First-principles data

formula  system  method  remark  result
amorphous multicomponent oxide with In, Ga and Zn cations in a mole ratio of 2:1:1  O atom (bonded to 2 In and 1 Ga; 3.75 Å from the defect) at an O vacancy holding two H (charge +2; as one H on metal and a hydroxyl; the missing O was bonded to 1 In, 1 Ga and 2 Zn; nearest metals In at 1.8 Å, Zn at 2.0 Å, Zn at 2.2 Å, Ga at 2.4 Å and Zn at 3.6 Å)  HSE06 on r²SCAN geometries  such values missed their lab check; a learned potential made the glass  C_Q(¹⁷O) 6.03 MHz
otherwise H-covered Si(001)-2×1  reaction H2Se(g) → SeH* + H* (dissociative adsorption) at the two atoms of one dimer (bare Si and bare Si), 2.36 nm² cell  HSE06-D3(BJ)//r²SCAN+rVV10 with a CCSD(T) cluster correction  not checked against measurements  adsorption energy prior to reaction, negative for binding -0.74 eV; reaction energy relative to the separated reactants -2.88 eV
low-density amorphous InGaZnO₄ (4.75 g/cm³)  O atom (neighbours Zn at 1.89 Å (which has 3 O), In at 2.10 Å (4 O), In at 2.13 Å (5 O); 2.67 Å from the defect) at an O vacancy holding two H (charge +1; as H2; the missing O was bonded to 2 In, 1 Ga and 1 Zn; nearest metals Zn at 2.2 Å, Ga at 2.3 Å, In at 2.6 Å, In at 2.6 Å and Ga at 3.2 Å)  r2SCAN  not checked against measurements; a learned potential made the glass; this form is never the stable one in HSE06  Fermi contact coupling A_iso of ¹⁷O -63.4 MHz; smallest-magnitude ¹⁷O A-tensor principal component -51.8 MHz; intermediate-magnitude principal value of the ¹⁷O hyperfine tensor -52.2 MHz; largest-magnitude ¹⁷O A-tensor principal component -86.3 MHz
bare (100) face of TiN  RuO4 adsorbed on a full inhibitor layer of ethanethiol (bound by EtSH → C2H5S* + ½ H2; 5.0 per nm²), less one molecule per cell,, 10 Pa gas pressure, 1.78 nm² cell  transition-state theory on optB88-vdW//r²SCAN+rVV10  not checked against measurements; with estimated vibrations  common logarithm of the fraction of sites occupied by the intact molecule at equilibrium at 250 °C, disregarding reactions 0.0
InMe3 adsorbed on diamond(100)-(2×1), with one H on each dimer atom  associative (non-dissociative) adsorption at 0.99 nm⁻²  RPBE-D3//r²SCAN+rVV10  not checked against measurements  binding energy to the surface (negative if bound) -0.49 eV
Ru(0001) slab with H adatoms in threefold fcc sites at full monolayer coverage  C atom (in C4H9O; bonded to 2 H and 2 C; one of 2 alike) of reacted butanal (turned into C4H9O (with H from the slab, on Ru)), at a coverage of 0.99/nm²  r²SCAN+rVV10  other products may be lower  shortest C-H bond distance 1.09 Å; largest bonded C–H distance 1.10 Å; d_min(C–C) 1.52 Å; max. C-C bond distance 1.53 Å; vertical distance above the highest heavy atom of the adsorbate-free surface 3.8 Å
the gas-phase reaction Mg(NHMe)2 → MgH(NHMe) + HN=CH2  -  transition-state theory on ωB97M(2)//PBE0-D3(BJ)  not checked against measurements; the saddle lies below the separated products  log10 of the high-pressure-limit rate constant in s⁻¹ at 200 °C -2.5; log10 of the high-pressure-limit rate constant in s⁻¹ at 300 °C 0.2; log10 of the high-pressure-limit rate constant in s⁻¹ at 400 °C 2.2
vapor-phase InH(NH₂)₂ splitting into neutral InH(NH₂) and NH₂ fragments  -  ωB97M-V//ωB97X-D3(BJ)  not checked against measurements  dissociation energy at 0 K 3.20 eV